First-principles data

compound; symmetry; system; theory; result
HfSn2S6; -; sheet, +2.4% biaxial strain in its plane; r²SCAN; "total energy per atom referenced to zero strain 12.46 meV per atom; average in-plane stress (tensile positive) 2.091 N/m"
Ge3Se5Sn3Te; P4mm; (001) in-plane biaxial strain of -1.6%; PBEsol; "total energy per atom referenced to zero strain 7.072 meV per atom; average in-plane stress (tensile positive) -2.834 GPa"
ordered In0.5Al1.5SeTe2; Imm2; -; PBEsol; DOS near EF (about ±0.2 eV) 0.419 states/eV per atom
Co6SbSi; P4/mmm; -1.5% uniaxial strain parallel to [001]; r²SCAN; magnetic moment per atom 0.73 Bohr magnetons per atom